Relaxed structures from a DFT study of a Ga vacancy near the interface of SiO2 on the polar faces of GaN

They can include metastable forms and reference structures, such as a clean host or a free molecule. Learned potentials proposed many of the starting structures, and made any amorphous part.

A periodic cell (Ga78H6N75O73Si33, net moment 1 μB), relaxed in HSE06:
265
Lattice="11.4786 0 0 -0.4415 11.4701 0 0.483 -0.349 25.1699" pbc="T T T"
N 2.264 8.823 0.42
N 8.421 7.175 0.492
N 4.542 11.082 0.607
N 9.337 4.152 0.688
N 6.204 4.842 0.731
N 3.176 5.698 0.698
N 0.078 6.45 0.697
N 5.369 7.969 0.677
N 1.841 0.434 0.826
N 0.959 3.434 0.845
N 10.666 9.534 0.806
N 7.668 10.315 0.838
N 10.263 1.161 0.901
N 7.147 1.892 0.894
N 4.055 2.687 0.961
Ga 7.967 5.399 1.246
Ga 1.837 7.031 1.247
Ga 10.214 7.705 1.236
Ga 4.025 9.309 1.205
Ga 7.153 8.507 1.311
Ga 0.982 10.061 1.298
Ga 6.709 0.081 1.38
Ga 3.661 0.85 1.352
Ga 8.925 2.401 1.431
Ga 2.709 3.963 1.429
Ga 11.075 4.709 1.352
Ga 4.948 6.16 1.354
Ga 0.513 1.669 1.495
Ga 5.825 3.149 1.514
Ga 9.407 10.856 1.474
N 7.996 5.44 3.234
N 1.838 7.001 3.232
N 10.199 7.732 3.219
N 4.022 9.274 3.201
N 6.684 0.081 3.334
N 3.601 0.851 3.327
N 11.084 4.678 3.31
N 4.919 6.205 3.291
N 7.128 8.486 3.262
N 0.954 10.03 3.265
N 0.512 1.631 3.416
N 8.888 2.388 3.38
N 5.799 3.147 3.428
N 2.696 3.935 3.364
N 9.354 10.799 3.394
Ga 3.151 5.725 3.94
Ga 0.059 6.476 3.891
Ga 8.457 7.203 3.898
Ga 5.342 7.999 3.888
Ga 2.274 8.77 3.911
Ga 10.672 9.496 3.934
Ga 7.572 10.273 3.942
Ga 4.471 11.039 3.933
Ga 1.835 0.331 3.967
Ga 10.217 1.115 4.02
Ga 7.125 1.861 4.002
Ga 4.013 2.639 3.995
Ga 0.93 3.425 3.998
Ga 9.312 4.187 3.954
Ga 6.249 4.952 3.964
N 8.459 7.193 5.844
N 1.798 0.325 5.926
N 7.098 1.869 5.939
N 3.994 2.645 5.947
N 0.915 3.393 5.935
N 9.3 4.167 5.902
N 6.22 4.951 5.911
N 3.154 5.704 5.89
N 0.059 6.46 5.862
N 5.333 7.992 5.854
N 2.256 8.77 5.873
N 10.655 9.502 5.889
N 7.55 10.27 5.892
N 4.451 11.05 5.891
N 10.195 1.08 5.967
Ga 6.662 0.075 6.527
Ga 3.557 0.846 6.539
Ga 5.776 3.167 6.547
Ga 11.068 4.674 6.527
Ga 1.83 6.976 6.497
Ga 10.205 7.729 6.53
Ga 7.13 8.458 6.457
Ga 4.022 9.269 6.517
Ga 0.48 1.606 6.583
Ga 8.871 2.377 6.55
Ga 2.664 3.94 6.558
Ga 7.981 5.438 6.563
Ga 4.907 6.22 6.56
Ga 0.917 10.016 6.568
Ga 9.316 10.743 6.561
N 1.863 6.97 8.428
N 7.16 8.405 8.363
N 6.647 0.077 8.48
N 3.517 0.86 8.497
N 8.855 2.348 8.481
N 5.747 3.171 8.502
N 2.618 3.956 8.51
N 11.053 4.649 8.466
N 7.946 5.402 8.503
N 10.218 7.731 8.473
N 4.025 9.286 8.48
N 9.277 10.685 8.544
N 0.44 1.58 8.55
N 4.913 6.234 8.558
N 0.9 10.012 8.55
Ga 0.087 6.447 9.013
Ga 10.117 1.018 9.13
Ga 7.084 1.88 9.095
Ga 3.953 2.679 9.056
Ga 9.282 4.142 9.123
Ga 5.432 8.031 9.059
Ga 2.256 8.729 9.094
Ga 7.483 10.156 9.056
Ga 4.429 11.096 9.091
Ga 1.767 0.324 9.187
Ga 0.859 3.38 9.18
Ga 6.202 4.93 9.227
Ga 3.145 5.716 9.19
Ga 8.461 7.173 9.186
Ga 10.633 9.463 9.264
N 6.639 9.848 10.815
N 0.215 6.419 10.877
N 5.742 8.841 10.862
N 10.025 0.886 11.036
N 7.055 1.852 11.028
N 3.882 2.734 10.959
N 9.271 4.078 11.038
N 8.564 7.069 11.044
N 2.347 8.712 11.046
N 4.288 11.227 11.127
N 1.742 0.334 11.212
N 0.775 3.321 11.197
N 3.187 5.702 11.15
N 6.174 4.86 11.267
N 10.752 9.394 11.339
Ga 4.021 9.402 11.447
Ga 3.471 1.033 11.604
Ga 10.986 4.757 11.597
Ga 10.261 7.486 11.64
Ga 6.559 0.086 11.652
Ga 0.262 1.486 11.73
Ga 8.835 2.314 11.687
Ga 5.665 2.998 11.72
Ga 2.564 3.906 11.794
Ga 8.004 5.431 11.764
Ga 1.829 6.943 11.801
Ga 1.079 9.955 11.888
Ga 4.811 5.848 12.137
Ga 9.611 10.713 12.195
O 10.623 5.961 13.066
O 4.91 2.243 13.273
H 2.582 3.902 13.333
H 1.683 6.999 13.326
O 8.334 9.991 13.291
O 6.969 0.373 13.353
O 11.136 0.477 13.356
O 9.385 2.403 13.422
O 8.177 5.283 13.569
O 1.752 9.894 13.579
O 4.941 6.548 13.772
Si 9.567 5.642 14.265
Si 7.442 10.932 14.298
Si 10.092 1.318 14.366
Si 5.027 2.535 14.866
O 3.282 8.159 14.944
Si 2.529 9.588 14.944
O 6.103 3.754 15.015
O 3.723 10.685 15.032
O 9.022 0.335 15.066
Si 4.084 6.786 15.149
O 10.117 4.487 15.231
O 9.557 7.003 15.17
O 3.029 5.566 15.251
O 3.556 2.976 15.404
O 6.359 10.396 15.413
O 10.945 1.992 15.536
O 5.544 1.282 15.739
O 1.069 3.924 15.849
Si 4.991 11.145 15.929
Si 2.643 4.182 15.977
Si 11.024 3.499 16.105
O 7.457 5.904 16.092
O 1.568 9.643 16.233
Si 6.873 4.384 16.286
Si 8.592 7.036 16.454
O 4.918 6.873 16.567
O 8.241 8.599 16.743
O 7.993 3.355 16.818
O 10.553 9.926 16.887
O 5.753 4.553 17.447
O 2.893 4.323 17.534
Si 0.566 9.623 17.482
O 4.653 10.811 17.478
O 10.454 3.486 17.634
Si 9.089 9.719 17.566
O 8.173 11.033 17.794
Si 5.4 6.065 17.922
O 9.241 6.527 17.852
Si 8.915 3.296 18.159
O 0.612 8.181 18.251
O 1.021 10.799 18.514
O 6.739 6.597 18.703
O 8.702 1.905 18.935
Si 5.062 -0.143 19.021
Si 2.928 4.989 18.977
O 4.209 5.993 19.01
Si 8.139 0.403 19.113
Si 8.255 6.085 19.071
O 9.49 9.267 19.073
O 4.106 1.166 19.188
O 8.425 4.475 19.166
O 6.556 0.378 19.325
O 1.601 5.867 19.26
Si 1.077 7.365 19.583
O 3.102 3.713 19.93
Si 1.33 -0.065 20.016
O 4.154 10.076 19.974
O 1.753 1.492 20.14
Si 3.256 2.132 20.198
O 2.318 8.178 20.201
Si 9.582 10.172 20.419
O 8.312 11.16 20.438
O 8.703 6.755 20.454
O 10.852 11.161 20.493
O 11.325 7.183 20.645
Si 2.977 9.46 20.93
O 1.859 10.622 21.037
Si 9.88 7.431 21.326
O 9.654 9.021 21.535
O 4.032 2.155 21.606
O 5.316 -0.01 22.361
O 3.262 8.943 22.454
Si 4.818 1.441 22.798
O 9.694 6.771 22.825
O 5.716 8.92 23.417
O 4.903 4.449 23.487
O 11.032 4.564 23.536
O 2.306 5.002 23.537
O 1.146 7.605 23.473
O 6.02 2.204 23.577
O 9.745 2.208 23.6
O 8.339 4.4 23.623
O 6.962 6.537 23.633
O 1.072 1.149 23.722
O 7.747 -0.279 23.817
O 4.251 6.876 23.787
O 8.296 8.609 23.802
Si 2.289 8.678 23.751
O 1.626 10.17 23.848
O 9.866 10.63 23.845
Ga 5.565 10.654 23.801
O 3.642 1.038 23.911
Ga 0.748 5.864 23.909
Si 8.517 7.025 23.917
Si 9.762 3.743 24.035
Ga 6.58 3.969 23.952
Ga 10.809 0.87 24.1
Si 3.751 5.346 24.071
Si 5.715 7.514 24.077
Si 2.275 0.252 24.234
Si 8.402 10.134 24.243
H 7.598 1.508 25.04
H 1.452 3.025 24.993
H 11.091 9.31 24.962
H 4.61 2.353 25.116

A periodic cell (Ga78H6N75O73Si33, charge -1, net moment 2 μB), relaxed in HSE06:
265
Lattice="11.4786 0 0 -0.4415 11.4701 0 0.483 -0.349 25.1699" pbc="T T T"
N 2.261 8.814 0.413
N 8.415 7.168 0.484
N 4.539 11.069 0.604
N 9.331 4.144 0.679
N 6.201 4.832 0.727
N 3.173 5.688 0.691
N 0.073 6.441 0.688
N 5.365 7.958 0.671
N 1.837 0.422 0.818
N 0.954 3.424 0.834
N 10.66 9.521 0.805
N 7.662 10.304 0.834
N 10.259 1.152 0.896
N 7.142 1.878 0.888
N 4.051 2.673 0.952
Ga 7.963 5.392 1.247
Ga 1.832 7.02 1.244
Ga 10.206 7.692 1.237
Ga 4.022 9.296 1.206
Ga 11.072 4.699 1.346
Ga 7.147 8.497 1.312
Ga 0.979 10.049 1.295
Ga 6.704 0.068 1.386
Ga 3.657 0.837 1.351
Ga 8.919 2.393 1.424
Ga 2.705 3.949 1.422
Ga 4.944 6.15 1.353
Ga 0.511 1.658 1.489
Ga 5.82 3.136 1.508
Ga 9.401 10.846 1.474
N 7.992 5.431 3.232
N 1.83 6.986 3.222
N 10.186 7.713 3.216
N 4.019 9.255 3.195
N 6.68 0.063 3.335
N 3.599 0.831 3.319
N 11.079 4.662 3.3
N 4.913 6.19 3.286
N 7.12 8.473 3.258
N 0.953 10.014 3.256
N 0.512 1.616 3.404
N 8.881 2.378 3.367
N 5.793 3.128 3.417
N 2.692 3.915 3.351
N 9.346 10.786 3.391
Ga 3.142 5.706 3.935
Ga 0.052 6.459 3.889
Ga 8.441 7.195 3.913
Ga 5.337 7.983 3.899
Ga 2.272 8.753 3.913
Ga 10.67 9.48 3.923
Ga 4.465 11.018 3.94
Ga 1.833 0.316 3.968
Ga 10.214 1.108 4.01
Ga 7.122 1.847 4
Ga 4.009 2.619 3.995
Ga 0.927 3.409 3.994
Ga 9.307 4.174 3.953
Ga 6.242 4.933 3.96
Ga 7.565 10.253 3.955
N 1.796 0.307 5.918
N 10.195 1.078 5.944
N 7.097 1.852 5.928
N 3.99 2.615 5.939
N 0.91 3.374 5.922
N 9.292 4.151 5.896
N 6.217 4.923 5.895
N 3.139 5.677 5.872
N 0.046 6.44 5.853
N 8.43 7.19 5.865
N 5.327 7.966 5.856
N 2.256 8.747 5.866
N 10.657 9.478 5.865
N 7.545 10.246 5.903
N 4.445 11.017 5.889
Ga 6.653 0.064 6.525
Ga 5.77 3.142 6.55
Ga 11.063 4.65 6.525
Ga 1.824 6.954 6.496
Ga 10.195 7.713 6.516
Ga 7.093 8.451 6.516
Ga 4.019 9.234 6.546
Ga 9.332 10.74 6.532
Ga 3.556 0.816 6.554
Ga 0.479 1.589 6.586
Ga 8.867 2.358 6.557
Ga 2.66 3.912 6.561
Ga 7.968 5.415 6.557
Ga 4.893 6.185 6.557
Ga 0.917 9.994 6.562
N 1.842 6.945 8.416
N 6.636 0.072 8.46
N 3.528 0.81 8.507
N 0.448 1.563 8.539
N 8.852 2.334 8.485
N 5.742 3.141 8.49
N 2.612 3.907 8.498
N 11.047 4.621 8.457
N 7.937 5.394 8.5
N 4.887 6.159 8.498
N 10.186 7.707 8.46
N 7.085 8.427 8.461
N 4.018 9.235 8.496
N 0.889 9.987 8.525
N 9.325 10.696 8.471
Ga 0.072 6.42 8.993
Ga 7.522 10.216 9.021
Ga 7.076 1.87 9.121
Ga 3.952 2.64 9.069
Ga 9.278 4.126 9.122
Ga 8.417 7.179 9.103
Ga 2.23 8.706 9.117
Ga 4.445 11.03 9.096
Ga 1.76 0.293 9.193
Ga 10.136 1.011 9.151
Ga 0.862 3.351 9.202
Ga 6.176 4.901 9.232
Ga 3.126 5.671 9.194
Ga 5.343 7.92 9.206
Ga 10.628 9.449 9.236
N 0.166 6.392 10.854
N 7.549 10.449 10.886
N 7.044 1.921 11.048
N 3.887 2.644 10.969
N 9.265 4.112 11.046
N 8.617 6.964 11.014
N 2.232 8.723 11.048
N 10.059 0.904 11.06
N 3.14 5.633 11.123
N 5.28 7.924 11.1
N 4.416 11.049 11.122
N 1.765 0.297 11.192
N 0.775 3.302 11.193
N 6.135 4.878 11.236
N 10.667 9.378 11.31
Ga 4.022 9.201 11.437
Ga 3.542 0.895 11.544
Ga 11.004 4.729 11.605
Ga 6.649 0.122 11.652
Ga 8.846 2.307 11.711
Ga 5.632 3.06 11.743
Ga 10.338 7.495 11.698
Ga 0.293 1.461 11.813
Ga 2.593 3.883 11.81
Ga 7.918 5.321 11.807
Ga 1.832 6.912 11.759
Ga 4.872 6.252 11.92
Ga 1.004 9.961 11.911
Ga 9.202 10.55 11.903
O 10.595 6.022 13.06
O 4.963 2.27 13.297
H 2.527 3.806 13.344
H 1.622 6.97 13.282
O 7.022 0.338 13.373
O 9.362 2.463 13.446
O 8.386 9.89 13.444
O 11.326 0.735 13.465
O 8.164 5.351 13.594
O 1.712 9.914 13.594
O 4.899 6.438 13.761
Si 9.558 5.712 14.284
Si 7.496 10.92 14.342
Si 10.139 1.39 14.377
Si 5.04 2.581 14.878
O 3.298 8.177 14.87
Si 2.541 9.6 14.925
O 9.083 0.357 15.047
O 6.131 3.783 15.045
O 3.738 10.698 15.026
Si 4.074 6.781 15.096
O 9.542 7.077 15.178
O 10.132 4.584 15.26
O 2.951 5.629 15.313
O 3.572 3.04 15.411
O 6.389 10.449 15.475
O 10.807 2.072 15.672
O 5.525 1.318 15.762
O 1.054 3.927 15.886
Si 4.997 11.178 15.929
Si 2.626 4.215 15.992
O 7.456 5.961 16.108
Si 10.995 3.576 16.164
Si 6.877 4.436 16.306
O 1.617 9.636 16.25
O 4.899 6.903 16.539
Si 8.582 7.1 16.467
O 8.249 8.665 16.767
O 8.005 3.425 16.855
O 10.588 9.956 16.894
O 5.756 4.606 17.466
Si 0.6 9.637 17.481
O 4.642 10.839 17.482
O 2.881 4.313 17.559
Si 9.121 9.779 17.569
O 10.445 3.631 17.707
O 8.233 11.111 17.806
Si 5.38 6.124 17.9
O 9.221 6.584 17.869
Si 8.909 3.38 18.203
O 0.619 8.195 18.254
O 1.052 10.807 18.527
O 6.709 6.674 18.699
Si 5.08 -0.12 19.018
O 8.7 1.979 18.972
Si 2.932 5.013 18.982
O 4.191 6.042 18.995
Si 8.165 0.462 19.121
Si 8.218 6.156 19.08
O 9.511 9.319 19.08
O 4.137 1.199 19.203
O 8.381 4.547 19.21
O 6.58 0.39 19.321
O 1.601 5.884 19.288
Si 1.075 7.384 19.589
Si 1.356 -0.035 20.017
O 3.136 3.752 19.957
O 4.166 10.099 19.977
O 1.774 1.524 20.127
Si 3.278 2.165 20.199
O 2.306 8.212 20.213
O 8.782 -0.252 20.449
Si 9.602 10.219 20.426
O 11.321 -0.271 20.505
O 8.668 6.835 20.461
O 11.312 7.207 20.641
Si 2.987 9.488 20.932
O 1.885 10.665 21.052
Si 9.872 7.473 21.323
O 9.67 9.065 21.544
O 4.033 2.165 21.621
O 5.325 -0.012 22.359
O 3.268 8.958 22.457
Si 4.818 1.435 22.799
O 9.693 6.787 22.815
O 5.714 8.913 23.413
O 4.903 4.446 23.48
O 11.023 4.565 23.525
O 2.304 4.992 23.532
O 1.154 7.593 23.459
O 6.016 2.197 23.587
O 9.748 2.203 23.592
O 8.335 4.391 23.61
O 6.96 6.531 23.626
O 1.071 1.142 23.716
Si 2.29 8.672 23.745
O 7.743 -0.284 23.813
O 4.247 6.869 23.778
O 8.287 8.607 23.796
O 1.609 10.157 23.846
Ga 5.562 10.646 23.802
O 9.862 10.624 23.848
O 3.641 1.016 23.906
Ga 0.745 5.857 23.901
Si 8.514 7.024 23.909
Si 9.757 3.738 24.027
Ga 6.577 3.964 23.952
Ga 10.808 0.864 24.098
Si 3.748 5.339 24.066
Si 5.712 7.506 24.073
Si 2.27 0.238 24.229
Si 8.397 10.13 24.243
H 7.589 1.489 25.035
H 1.447 3.014 24.983
H 11.086 9.298 24.961
H 4.609 2.338 25.108

A periodic cell (Ga78H6N75O73Si33, charge -2, net moment 1 μB), relaxed in HSE06:
265
Lattice="11.4786 0 0 -0.4415 11.4701 0 0.483 -0.349 25.1699" pbc="T T T"
N 2.261 8.817 0.409
N 8.417 7.172 0.477
N 4.54 11.072 0.6
N 9.332 4.147 0.671
N 6.203 4.834 0.72
N 3.175 5.689 0.685
N 0.074 6.443 0.683
N 5.366 7.961 0.667
N 1.839 0.425 0.814
N 0.955 3.427 0.829
N 10.661 9.526 0.799
N 7.663 10.308 0.826
N 10.259 1.156 0.891
N 7.143 1.881 0.883
N 4.052 2.676 0.946
Ga 7.965 5.395 1.248
Ga 1.833 7.022 1.246
Ga 10.208 7.696 1.238
Ga 4.023 9.299 1.209
Ga 11.072 4.701 1.348
Ga 7.149 8.5 1.312
Ga 0.979 10.052 1.298
Ga 6.706 0.071 1.389
Ga 3.658 0.84 1.355
Ga 8.92 2.396 1.425
Ga 2.706 3.951 1.423
Ga 4.945 6.152 1.354
Ga 0.511 1.661 1.49
Ga 5.821 3.139 1.508
Ga 9.401 10.849 1.474
N 7.992 5.434 3.225
N 1.831 6.988 3.217
N 10.186 7.716 3.209
N 4.019 9.258 3.191
N 6.68 0.066 3.331
N 3.6 0.835 3.315
N 2.693 3.918 3.347
N 11.079 4.665 3.295
N 4.914 6.192 3.281
N 7.121 8.475 3.251
N 0.953 10.018 3.252
N 0.512 1.619 3.4
N 8.882 2.381 3.362
N 5.794 3.131 3.412
N 9.345 10.789 3.385
Ga 3.143 5.708 3.939
Ga 0.051 6.462 3.895
Ga 8.442 7.197 3.917
Ga 5.339 7.985 3.904
Ga 2.273 8.755 3.916
Ga 10.669 9.482 3.927
Ga 4.465 11.02 3.945
Ga 1.833 0.319 3.972
Ga 10.213 1.111 4.014
Ga 7.123 1.85 4.005
Ga 4.011 2.622 4.001
Ga 0.927 3.412 3.999
Ga 9.306 4.177 3.959
Ga 6.244 4.936 3.966
Ga 7.565 10.254 3.961
N 0.045 6.443 5.847
N 1.796 0.311 5.915
N 10.194 1.081 5.94
N 7.097 1.854 5.926
N 3.991 2.618 5.938
N 0.909 3.377 5.92
N 9.292 4.154 5.893
N 6.218 4.926 5.892
N 3.139 5.679 5.869
N 8.431 7.192 5.856
N 5.328 7.968 5.851
N 2.257 8.749 5.86
N 10.656 9.481 5.86
N 7.544 10.246 5.899
N 4.445 11.02 5.886
Ga 6.654 0.065 6.533
Ga 11.062 4.654 6.534
Ga 1.822 6.955 6.501
Ga 10.19 7.715 6.532
Ga 7.096 8.447 6.533
Ga 9.33 10.741 6.541
Ga 3.557 0.819 6.56
Ga 0.477 1.592 6.594
Ga 8.867 2.362 6.567
Ga 5.773 3.147 6.56
Ga 2.66 3.915 6.569
Ga 7.97 5.424 6.575
Ga 4.895 6.188 6.566
Ga 4.021 9.235 6.552
Ga 0.915 9.996 6.565
N 1.844 6.945 8.413
N 6.636 0.073 8.46
N 3.527 0.815 8.507
N 0.445 1.564 8.539
N 8.852 2.333 8.486
N 5.744 3.142 8.492
N 2.612 3.908 8.498
N 11.046 4.622 8.456
N 7.937 5.396 8.497
N 4.888 6.161 8.498
N 10.19 7.711 8.456
N 7.087 8.422 8.458
N 4.015 9.238 8.492
N 0.891 9.992 8.516
N 9.321 10.698 8.47
Ga 0.068 6.424 9.008
Ga 7.52 10.202 9.027
Ga 7.078 1.87 9.132
Ga 3.955 2.646 9.076
Ga 9.273 4.134 9.141
Ga 2.226 8.706 9.116
Ga 4.445 11.03 9.1
Ga 1.757 0.294 9.196
Ga 10.131 1.01 9.166
Ga 0.858 3.354 9.21
Ga 6.187 4.908 9.243
Ga 3.129 5.676 9.203
Ga 8.426 7.173 9.211
Ga 5.354 7.924 9.217
Ga 10.627 9.446 9.239
N 0.186 6.388 10.863
N 7.532 10.454 10.885
N 3.895 2.649 10.973
N 9.268 4.082 11.047
N 2.213 8.726 11.041
N 10.056 0.891 11.073
N 7.043 1.914 11.055
N 3.146 5.629 11.127
N 8.553 7.063 11.057
N 5.237 7.931 11.099
N 4.407 11.052 11.121
N 1.764 0.297 11.189
N 0.781 3.296 11.191
N 6.153 4.888 11.234
N 10.671 9.378 11.286
Ga 3.995 9.205 11.434
Ga 3.537 0.9 11.536
Ga 10.996 4.727 11.604
Ga 10.26 7.464 11.619
Ga 6.64 0.122 11.66
Ga 8.851 2.314 11.716
Ga 5.649 3.08 11.743
Ga 0.289 1.459 11.815
Ga 2.591 3.886 11.808
Ga 7.965 5.424 11.766
Ga 1.825 6.907 11.761
Ga 4.887 6.254 11.911
Ga 0.983 9.954 11.898
Ga 9.187 10.504 11.88
O 10.638 5.952 13.075
O 4.971 2.28 13.298
H 2.525 3.8 13.343
H 1.669 6.975 13.29
O 6.995 0.321 13.389
O 11.359 0.762 13.488
O 9.354 2.445 13.463
O 8.392 9.897 13.451
O 8.18 5.306 13.579
O 1.72 9.912 13.582
O 4.892 6.431 13.764
Si 9.569 5.673 14.265
Si 7.5 10.919 14.343
Si 10.145 1.385 14.386
Si 5.04 2.579 14.875
O 3.296 8.175 14.89
Si 2.543 9.599 14.912
O 3.743 10.694 15.022
O 9.087 0.351 15.057
O 6.127 3.78 15.056
Si 4.071 6.776 15.093
O 9.549 7.051 15.159
O 10.112 4.573 15.302
O 2.947 5.626 15.326
O 3.571 3.033 15.418
O 6.398 10.448 15.492
O 10.798 2.058 15.699
O 5.522 1.317 15.766
O 1.05 3.916 15.902
Si 5.001 11.176 15.922
Si 2.622 4.206 15.991
O 7.449 5.959 16.114
Si 10.989 3.564 16.178
O 1.617 9.646 16.242
Si 6.88 4.433 16.307
Si 8.595 7.086 16.445
O 4.896 6.897 16.543
O 8.263 8.654 16.753
O 8.003 3.419 16.866
O 10.591 9.964 16.895
O 5.763 4.6 17.477
Si 0.604 9.643 17.47
O 4.636 10.837 17.478
O 2.884 4.301 17.561
Si 9.121 9.774 17.557
O 10.449 3.616 17.731
O 8.229 11.103 17.807
Si 5.383 6.12 17.897
O 9.222 6.577 17.86
Si 8.909 3.375 18.21
O 0.623 8.201 18.25
O 1.059 10.809 18.522
O 6.708 6.673 18.704
Si 5.075 -0.121 19.01
O 8.692 1.973 18.982
Si 2.934 5.01 18.976
O 4.194 6.037 18.996
Si 8.161 0.455 19.118
Si 8.219 6.155 19.07
O 9.508 9.313 19.072
O 4.135 1.2 19.197
O 8.382 4.546 19.216
O 6.575 0.384 19.321
O 1.603 5.884 19.28
Si 1.077 7.384 19.58
Si 1.354 -0.036 20.01
O 3.131 3.753 19.962
O 4.159 10.102 19.976
O 1.775 1.522 20.128
Si 3.277 2.166 20.195
O 2.308 8.208 20.211
O 8.777 -0.262 20.447
Si 9.601 10.215 20.415
O 11.316 -0.268 20.49
O 8.672 6.837 20.451
O 11.316 7.204 20.635
Si 2.982 9.487 20.93
O 1.875 10.659 21.049
Si 9.874 7.472 21.315
O 9.68 9.065 21.536
O 4.039 2.163 21.613
O 5.325 -0.014 22.359
O 3.266 8.959 22.455
Si 4.821 1.434 22.795
O 9.691 6.788 22.808
O 5.715 8.915 23.408
O 4.904 4.449 23.474
O 11.023 4.571 23.517
O 2.306 4.996 23.526
O 1.154 7.597 23.455
O 6.019 2.2 23.577
O 9.757 2.208 23.581
O 8.335 4.388 23.6
O 6.962 6.536 23.621
O 1.072 1.143 23.71
Si 2.289 8.675 23.746
O 7.744 -0.282 23.803
O 4.25 6.871 23.773
O 8.291 8.612 23.785
O 1.611 10.161 23.84
Ga 5.562 10.646 23.805
O 9.862 10.63 23.838
O 3.64 1.022 23.899
Ga 0.747 5.86 23.902
Si 8.516 7.03 23.905
Si 9.759 3.741 24.023
Ga 6.578 3.966 23.951
Ga 10.81 0.868 24.098
Si 3.75 5.341 24.064
Si 5.713 7.509 24.071
Si 2.271 0.242 24.227
Si 8.399 10.135 24.238
H 7.59 1.492 25.03
H 1.448 3.017 24.978
H 11.088 9.302 24.956
H 4.607 2.34 25.103
